DFT results

| crystal | symmetry | experiment | theory | remark | calculated band gap [eV] |
|---|---|---|---|---|---|
| monoclinic magnesium zirconium oxide (Mg$_3$ZrO$_5$) | P2$_1$/c | - | DFT-r2SCAN | - | 4.35 |
| Th5Ir2H8O6 | I4/mmm | - | DFT-HSE06 | - | 0.00 |
| orthorhombic hafnium zirconium selenide (HfZrSe$_2$) | Pmma | - | r2SCAN+rVV10 | - | 0.00 |
| monoclinic calcium nickel scandium oxide (CaNiScO$_4$) | Pc | - | r2SCAN+U | - | 1.40 |
| PdTaBO6 | P-1 | - | DFT-r2SCAN | - | 1.40 |
| trigonal Cu$_5$TeS$_4$ | P-3m1 | - | HSE06+D3 | - | 0.00 |
| tetragonal BaMg$_2$Fe$_2$Cu$_2$P$_4$ | I4mm | - | DFT-r2SCAN | - | 0.00 |
| orthorhombic barium bismuth oxide (Ba$_2$Bi$_2$O$_7$) | Imma | - | G0W0 with spin-orbit coupling | - | 1.73 |
| tetragonal yttrium copper oxide (Y$_2$Cu$_2$O$_5$) | I4$_1$/amd | - | r2SCAN+U | - | 1.20 |
| BAsO3Se | P-1 | - | r2SCAN+rVV10 | - | 0.84 |
| rhombohedral cobalt rhodium oxide (CoRh$_3$O$_6$) | R3 | - | DFT-r2SCAN | - | 0.89 |
| monoclinic iron palladium germanide (FePdGe$_2$) | P2$_1$/m | - | DFT-r2SCAN | - | 0.00 |
| Sr2NdOsO6 | C2/m | - | DFT-HSE06 | 4f levels left out | 2.24 |
| hexagonal YPO$_4$ | - | YPO4 (I41/amd): band gap = 8.1 eV | DD-r2SCANH with spin-orbit coupling | - | 9.38 |
| hexagonal thorium nitride (ThN) | P-6m2 | - | DFT-r2SCAN | - | 0.00 |
| orthorhombic samarium magnesium oxide (Sm$_2$MgO$_4$) | Pbam | - | r2SCANh | 4f levels left out | 3.70 |